Computed values

HfCrB2 (#38)
functional: r2SCAN meta-GGA
Bader partial charge averaged over Hf sites: 1.54 e
Bader partial charge averaged over Cr sites: 0.52 e
Bader partial charge averaged over B sites: -1.03 e

CuNbO3 (#12)
functional: r2SCAN meta-GGA
Bader partial charge averaged over Cu sites: 0.69 e
Bader partial charge averaged over Nb sites: 2.86 e
Bader partial charge averaged over O sites: -1.18 e

Li2TlCoO4 (#121)
functional: r²SCAN+U
Bader partial charge averaged over Li sites: 0.89 e
Bader partial charge averaged over Tl sites: 1.46 e
Bader partial charge averaged over Co sites: 1.63 e
Bader partial charge averaged over O sites: -1.22 e

BaZnSbF7 (#14)
functional: r2SCAN meta-GGA
Bader partial charge averaged over Ba sites: 1.77 e
Bader partial charge averaged over Zn sites: 1.50 e
Bader partial charge averaged over Sb sites: 2.26 e
Bader partial charge averaged over F sites: -0.79 e

Rb3NbS4 (Pnma)
functional: r²SCAN+rVV10
Bader partial charge averaged over Rb sites: 0.83 e
Bader partial charge averaged over Nb sites: 1.92 e
Bader partial charge averaged over S sites: -1.10 e

AgZrTiS4 (Imm2)
functional: r2SCAN meta-GGA
Bader partial charge averaged over Ag sites: 0.49 e
Bader partial charge averaged over Zr sites: 2.17 e
Bader partial charge averaged over Ti sites: 1.76 e
Bader partial charge averaged over S sites: -1.10 e

SrAu2Zn2 (I4/mmm)
functional: r2SCAN meta-GGA
Bader partial charge averaged over Sr sites: 1.45 e
Bader partial charge averaged over Au sites: -1.05 e
Bader partial charge averaged over Zn sites: 0.32 e

C18H13NO (#15)
functional: r²SCAN+rVV10
Bader partial charge averaged over C sites: 0.10 e
Bader partial charge averaged over H sites: 0.06 e
Bader partial charge averaged over O sites: -1.19 e
Bader partial charge averaged over N sites: -1.34 e

YHf2Ga9 (#123)
functional: r2SCAN meta-GGA
Bader partial charge averaged over Y sites: 1.47 e
Bader partial charge averaged over Hf sites: 1.32 e
Bader partial charge averaged over Ga sites: -0.46 e

C12H10Cl2N2O4Pd (#2)
functional: r²SCAN+rVV10
Bader partial charge averaged over N sites: -1.26 e
Bader partial charge averaged over H sites: 0.24 e
Bader partial charge averaged over Pd sites: 0.79 e
Bader partial charge averaged over C sites: 0.45 e
Bader partial charge averaged over O sites: -1.23 e
Bader partial charge averaged over Cl sites: -0.56 e

AlC3N3Cl6 (#2)
functional: r²SCAN+rVV10
Bader partial charge averaged over Al sites: 2.47 e
Bader partial charge averaged over C sites: 1.34 e
Bader partial charge averaged over N sites: -1.29 e
Bader partial charge averaged over Cl sites: -0.44 e

Y5Rh4Si10 (#127)
functional: r2SCAN meta-GGA
Bader partial charge averaged over Y sites: 1.69 e
Bader partial charge averaged over Rh sites: -1.46 e
Bader partial charge averaged over Si sites: -0.26 e

Y3Mg3CuAuZn (P-6)
functional: r2SCAN meta-GGA
Bader partial charge averaged over Y sites: 1.56 e
Bader partial charge averaged over Mg sites: 1.26 e
Bader partial charge averaged over Cu sites: -3.13 e
Bader partial charge averaged over Au sites: -2.89 e
Bader partial charge averaged over Zn sites: -2.44 e

C10H10BrNS (P-1)
functional: r²SCAN+rVV10
Bader partial charge averaged over C sites: 0.05 e
Bader partial charge averaged over H sites: 0.10 e
Bader partial charge averaged over N sites: -1.33 e
Bader partial charge averaged over S sites: 0.50 e
Bader partial charge averaged over Br sites: -0.75 e

AuSn4As3 (#160)
functional: r²SCAN+rVV10
Bader partial charge averaged over Au sites: -0.76 e
Bader partial charge averaged over Sn sites: 0.70 e
Bader partial charge averaged over As sites: -0.69 e

CsCdZnF6 (#74)
functional: r2SCAN meta-GGA
Bader partial charge averaged over Cs sites: 0.95 e
Bader partial charge averaged over Cd sites: 1.56 e
Bader partial charge averaged over Zn sites: 1.71 e
Bader partial charge averaged over F sites: -0.70 e

Na2InCl5 (Cmcm)
functional: r²SCAN+rVV10
Bader partial charge averaged over Na sites: 0.89 e
Bader partial charge averaged over In sites: 1.75 e
Bader partial charge averaged over Cl sites: -0.70 e

PtSc4Se2S (#10)
functional: r2SCAN meta-GGA
Bader partial charge averaged over Pt sites: -2.19 e
Bader partial charge averaged over Sc sites: 1.66 e
Bader partial charge averaged over Se sites: -1.44 e
Bader partial charge averaged over S sites: -1.56 e

TmPd2In (Fm-3m)
functional: r2SCAN meta-GGA
Bader partial charge averaged over Tm sites: 1.66 e
Bader partial charge averaged over Pd sites: -0.96 e
Bader partial charge averaged over In sites: 0.26 e

LaSc2Ni9 (P63/mmc)
functional: r2SCAN meta-GGA
Bader partial charge averaged over La sites: 1.35 e
Bader partial charge averaged over Sc sites: 1.54 e
Bader partial charge averaged over Ni sites: -0.49 e

RbNaOs2O8 (C2/m)
functional: r2SCAN meta-GGA
Bader partial charge averaged over Rb sites: 0.91 e
Bader partial charge averaged over Na sites: 0.91 e
Bader partial charge averaged over Os sites: 2.60 e
Bader partial charge averaged over O sites: -0.88 e

La2CoZnIn (#123)
functional: r2SCAN meta-GGA
Bader partial charge averaged over La sites: 1.15 e
Bader partial charge averaged over Co sites: -0.98 e
Bader partial charge averaged over Zn sites: -0.26 e
Bader partial charge averaged over In sites: -1.06 e

La2Ir3AuAs4 (#115)
functional: r2SCAN meta-GGA
Bader partial charge averaged over La sites: 1.63 e
Bader partial charge averaged over Ir sites: -0.76 e
Bader partial charge averaged over Au sites: -0.45 e
Bader partial charge averaged over As sites: -0.14 e

RhPtB (#31)
functional: r2SCAN meta-GGA
Bader partial charge averaged over Rh sites: -0.01 e
Bader partial charge averaged over Pt sites: -0.32 e
Bader partial charge averaged over B sites: 0.33 e